TaNbC2 [R-3m]
functional: PBEsol
lattice constant a: 3.144 angstrom
length of lattice vector c: 15.40 angstrom
ρ: 11.25 g/cc
average nearest-neighbor distance: 2.218 angstrom

CdSb2Zn2 [P-3m1]
functional: PBE+D3(BJ)
average DOS within approximately ±0.2 eV of the Fermi level: 0.260 states/eV per atom

phi-AgIn2 [I4/mcm], +1% biaxial (001) strain at constant perpendicular cell length
functional: AM05
average DOS within approximately ±0.2 eV of the Fermi level: 0.402 states/eV per atom

wurtzite BP, biaxially strained by -3.6% in the (11-20) plane
functional: PBEsol
transverse elastic wave velocity in the polycrystal: 7.340 km s⁻¹
θ_D from the mean sound velocity: 1088 K
experiment: unstrained BP (F-43m): Debye temperature 985 K